Crystal & Space group & Case & Method & Remark & γ_surf [J/m2] \\
\hline
Cs2HgTe(331) surface & Fm-3m & - & r2SCAN+rVV10 & perhaps lowered by a distortion & 0.27 \\
NOZr3(10-1) surface & C2/m & - & r2SCAN & - & 1.51 \\
Al2Zn3(01-12) surface & R-3m & - & r2SCAN & - & 0.83 \\
Pd13Te3(110) surface & Fd-3m & - & r2SCAN & - & 1.05 \\
Al2ClGaNa4O12Si3(11-1) surface & Cc & - & r2SCAN & - & 1.20 \\
CaAl2Si2-type As2BaCd2(20-21) surface & P-3m1 & - & r2SCAN & - & 0.52 \\
calcium monoaluminate (CaAl2O4) & P2_1/m & (102) surface plane & r2SCAN & - & 1.31 \\
Ag2CdGeTe4 & I-4 & (101) surface & r2SCAN+rVV10 & - & 0.38 \\
chalcopyrite zinc tin diphosphide(213) surface & - & - & r2SCAN+rVV10 & may be polar & 1.12 \\
samarium digermanate (Sm2Ge2O7) & C2/m & (31-1) surface plane & r2SCAN & - & 1.11 \\
chalcopyrite copper aluminium disulphide(101) surface & I-42d & - & r2SCAN+rVV10 & - & 0.78 \\
D03 trimanganese silicide(100) surface & - & - & r2SCAN & - & 1.74 \\
Zr2PtSi2 & C2/m & (112) surface & r2SCAN & - & 1.86 \\
CuPt-ordered GaAlAs2 & R3m & (10-11) surface & r2SCAN & may be polar & 1.00 \\
B3FeMo4(101) surface & I4/mcm & - & r2SCAN & - & 3.37 \\
LaAgIn5 & P4/mmm & (001) surface & r2SCAN+rVV10 & - & 0.92 \\
CuNi6Zr2(100) surface & C2/m & spin polarisation off & r2SCAN & - & 2.30 \\
LaN4Th3(010) surface & Cmmm & - & r2SCAN & - & 1.10 \\
Li5MoO5(010) surface & C2/m & - & r2SCAN & - & 0.73 \\
Ti2WB2 & P4/mbm & (221) surface & r2SCAN & - & 3.43 \\
AgBr2Se6(011) surface & P-1 & - & r2SCAN & - & 0.09 \\
LaZnGe2 & P21/m & (111) surface & r2SCAN & - & 0.67 \\
AlCuZr4(101) surface & I422 & - & r2SCAN & - & 1.82 \\
ordered Ta0.5Nb0.5O2(211) surface & I4_1md & - & r2SCAN & may be polar & 1.27 \\